antiparallel 2L PtS$_2$ at the AbC AcB → AbC BaC sliding midpoint, -4% in-plane biaxial strain, sites labeled bottom to top, uppercase for anions and lowercase for cations by optB86b-vdW (remark: not checked against measurements; sensitive to the choice of valence shells) -> energy difference relative to the AbC AcB stacking configuration 18.40 meV per unit cell, interlayer spacing d (between the facing atomic planes) 3.080 angstrom
a 3-atom Al cluster on Pt(111), lowest form found, unreacted with the surface by r2SCAN+rVV10 (remark: this method missed its lab check; the program warned about an electronic state) -> per-atom dissociation energy of the supported cluster into isolated adatoms -0.09 eV, energy to remove one atom from the cluster as an isolated adatom -0.15 eV, ΔE per atom relative to bulk metal -1.45 eV, per-atom atomisation energy of the adsorbed cluster into gas-phase atoms, leaving the clean slab 5.19 eV
one Ti atom on free-standing pristine graphene sheet under 4% biaxial tension by RPBE on r2SCAN+rVV10 geometries (remark: not checked against measurements) -> E$_b$ for penetration through the sheet, from the landing site 5.52 eV
AlN (wurtzite), Be content 8.33% and Si content 8.33% of cation sites, fully relaxed, single Al$_{40}$Be$_4$Si$_4$N$_{48}$ SQS by r²SCAN -> static dielectric tensor component ε$_{11}$ = ε$_{22}$ at constant strain (3 ∥ c) 8.18, low-frequency dielectric constant for E ∥ c, clamped cell 9.76
4H-silicon carbide in P6$_3$mc, no. 186, F on the C site, 4H phase, q = -1, C lattice site with 4 C–Si distances of 1.88–1.90 Å by r²SCAN (remark: such values missed their lab check; the frozen core may make Si's shifts 10 to 20% too large) -> Si 2p XPS binding energy shift from the pristine host (initial-state approximation, one atom 1.6 Å away from the defect center) 0.37 eV, initial-state Si 2p BE shift vs. pristine bulk (one atom at 2.4 Å from the defect center, lower-valued of 2 distinct environments there) -0.26 eV, initial-state ΔE$_B$(Si 2p) w.r.t. perfect crystal (one atom at r = 2.4 Å from defect center, higher-valued of 2 site types at this r) -0.17 eV, Si 2p XPS binding energy shift from the pristine host (initial-state approximation, one atom 2.5 Å away from the defect center) -1.06 eV, initial-state chemical shift of the Si 2p binding energy with respect to the defect-free host, averaged over 2 atoms located 3.0 Å from the center of the defect -0.30 eV, Si 2p XPS binding energy shift from the pristine host (initial-state approximation, one atom 3.3 Å away from the defect center) -0.17 eV
a-InGaZnO (In:Ga:Zn = 1:2:1), O atom (neighbours Ga at 1.86 Å (which has 3 O), Zn at 1.96 Å (4 O), In at 2.17 Å (6 O); 3.42 Å from the defect) at an O vacancy holding one H (charge 0; as H on metal; the missing O was bonded to 2 In and 1 Ga; nearest metals Zn at 1.7 Å, Ga at 1.9 Å, In at 2.4 Å, In at 2.5 Å and In at 3.8 Å) by r²SCAN (remark: not checked against measurements; a learned potential made the glass; it may ionize in a larger cell; this form is never the stable one in HSE06) -> Fermi contact coupling A$_{iso}$ of ¹⁷O -79.0 MHz, ¹⁷O hyperfine tensor eigenvalue closest to zero -68.0 MHz, intermediate-magnitude principal value of the ¹⁷O hyperfine tensor -68.0 MHz, ¹⁷O HFC tensor principal value of greatest magnitude -101 MHz
amorphous GaZnO_x (Ga/Zn = 1/5), H atom (neighbours Zn at 1.66 Å (which has 3 O), Zn at 1.78 Å (3 O), Zn at 2.01 Å (2 O); nearest O at 2.77 and 2.79 Å) at an O vacancy holding one H (charge -1; as H on metal; the missing O was bonded to 1 Ga and 3 Zn; nearest metals Zn at 1.4 Å, Zn at 1.9 Å, Zn at 2.0 Å, Ga at 2.3 Å and Zn at 3.3 Å) by HSE06 on r2SCAN geometries (remark: such values missed their lab check, which had only other elements; a learned potential made the glass; it may ionize in a larger cell; metals trap two of the electrons, and in HSE06 such forms are almost never as stable as charge +1) -> nuclear quadrupole coupling constant C_Q of ²H 0.055 MHz, EFG tensor asymmetry 0.53
adsorbed WHCl$_5$ on W(110) by r2SCAN+rVV10//rev-vdW-DF2 (remark: the same calculation in rev-vdW-DF2 missed its lab check; a pose with a barely broken bond is lower; some starts fell apart, so it may be short-lived) -> energy of formation from W(s), HCl(g) and H$_2$(g) -6.52 eV
GaN(0001)-(2×2):H with N adatoms, neutral Be atom on Ga's site, periodic surface cell, 1.05 nm² by rev-vdW-DF2//r2SCAN+rVV10 (remark: r2SCAN+rVV10 missed its lab check; may include the trapping of the dopant's carrier; the polar slab has an unscreened field) -> segregation energy from the fifth atomic layer to the top atomic layer (a covered site) (negative if favourable) 0.20 eV
B-doped 4H-SiC (P6₃mc, 3.0×10²¹ cm⁻³, 6.25% of Si sites substituted), neutral dopant in a periodic supercell, hexagonal site with 4 C neighbors, undoped r2SCAN lattice parameters, 3m site symmetry, without SOC by HSE06 on r2SCAN geometries (remark: this method missed its lab check; another form is close in energy, and other methods may prefer it) -> calculated E$_g$(doped) − E$_g$(undoped), taken between host-like band edges -0.206 eV
pristine (001) facet of monoclinic-phase HfO$_2$, ordered monolayer of the phosphonic acid C11H25O3P (R-PO(OH)2 → RPO3H* + H*, R = undecyl, H* on a surface anion), 2-molecule cell, 2.53 molecules/nm² by BEEF-vdW on rev-vdW-DF2 geometries (remark: not checked against measurements; protons moved, so the layer isn't quite the equation's product; includes a rearrangement of the surface) -> energy of reaction per attached molecule starting from the unfunctionalised substrate and the gas (negative if downhill) -3.52 eV
bare (110) face of NiAl, C atom (bonded to 3 H and C; one of 4 alike) of intact adsorbed Si(OEt)4, areal coverage of 1.08 per square nanometer by r2SCAN+rVV10 (remark: partly dissociated, with a bond stretched by over 18%) -> bond distance R(C–H) 1.09 angstrom, C-C bond distance 1.51 angstrom, Δz above the uppermost heavy atom of the adsorbate-free surface 3.5 angstrom
Zr(NEtMe)4 adsorbed on hydroxylated anatase TiO2(001), with 4.7 terminal OH per nm², molecularly adsorbed at 0.39 per nm² by rev-vdW-DF2//r2SCAN+rVV10 (remark: not checked against measurements; the gap nearly closes, so it's sensitive to the cell and method; the real surface's reconstruction is left out; at best metastable, as a reacted form is lower in r2SCAN+rVV10) -> E$_{ads}$ (negative for stable adsorption) -0.78 eV
substitutional S on the Mo site of freestanding single-layer Janus MoSSe (2H phase) by rev-vdW-DF2 -> equilibrium charge state at midgap 0.00 e
cleavage of adsorbed CH$_3$N into adsorbed CH$_3$ and one N adatom on the (N,Ti)-terminated (100) face of TiN by RPBE//rev-vdW-DF2 (remark: not checked against measurements) -> energy of reaction with all species adsorbed separately 1.45 eV
cyclo[CH2CH2CH2CH2CH2] adsorbed on Si-terminated IrSi(011) (axes b < a < c) by rev-vdW-DF2 -> zero-point energy change on adsorption (ΔZPE) -0.02 eV, sum of net atomic Bader charges over the adsorbate -0.03 e, adsorption-induced work function shift Δφ for a surface area of 1.57 nm² per adsorbate -0.21 eV, upper end of the adsorbate's harmonic vibrational spectrum 2990 cm^-1